DFT results

formula	space group	system	theory	result
Cu-In compound CuIn2	Amm2	under an applied pressure of 2 GPa	DFT-PBE	DOS near EF (about ±0.2 eV) 0.389 states/eV per atom
Re-Cr compound Re2Cr	P-3m1	(10-10) in-plane biaxial strain of +2.4%	DFT-PBEsol	atomic volume 14.1 Å³/atom